DFT (r2SCAN) gives Si on the Co site at the Σ11 (113)[1-10] symmetric tilt grain boundary in fluorite CoSi2 (substituting on the most compressed Co site, one antisite atom per 0.94 nm²) (remark: not checked against measurements) an energy of the segregated solute minus that of the solute on a substitutional site in bulk CoSi2 of 1.30 eV.